Simulation summary

NiRb₂H₄ in I4/mmm, (100)-oriented surface, 14.6 Å film / DFT (LDA) / valence band maximum below the vacuum level: 3.52 eV
Pb4SnS4Te in R3m, (11-20) surface, 6.3 Å film / DFT-r2SCAN / valence band maximum below the vacuum level: 4.61 eV
SnCd₂SiAs₄ in I4̄, (100)-oriented surface, 14.9 Å film / DFT-HSE06 / valence band maximum below the vacuum level: 5.02 eV
PtHf₂Se₄Te₂ in Cm, sheet, 1 layer / DFT (LDA) (remark: doubtful) / valence band maximum below the vacuum level: 4.90 eV
ordered CdS₀.₆Te₀.₄ in Imm2, (100)-oriented surface, 4.3 Å film / DFT-PBEsol / valence band maximum below the vacuum level: 5.74 eV
Ga₂Te₅ in Cmc2₁, sheet, 2 layers / r2SCAN+D3(BJ) (remark: doubtful) / valence band maximum below the vacuum level: 4.99 eV
ZrK₂F₆ in C2/c, (110)-oriented surface, 11.3 Å film / TM / valence band maximum below the vacuum level: 7.07 eV
ordered Cd₀.₂₅Zn₀.₇₅S in Pmn2₁, (010)-oriented surface, 13.4 Å film / DFT-HSE06 / valence band maximum below the vacuum level: 6.33 eV
Sb₃AsSe₆ in P2₁/m, sheet, 1 layer / rev-vdW-DF2 / valence band maximum below the vacuum level: 5.05 eV
Cd₂OSe in Cmc2₁, (100)-oriented surface, 5.6 Å film / r2SCAN+D3(BJ)-ATM / valence band maximum below the vacuum level: 5.51 eV
TaYN₂O in Pmc2₁, (010)-oriented surface, 10.9 Å film / DFT-r2SCAN / valence band maximum below the vacuum level: 5.10 eV
Sr₃BaSb₂O in I4mm, (100)-oriented surface, 9.9 Å film / DFT-r2SCAN / valence band maximum below the vacuum level: 2.54 eV